Simulation summary

- PSbSr$_2$Zn [Ima2]: BEEF-vdW (remark: doubtful: it includes the strain energy of another functional's geometry) energy of mixing from Sr2ZnSb2 and Sr2ZnP2 in the Ibam structure 39.28 meV/atom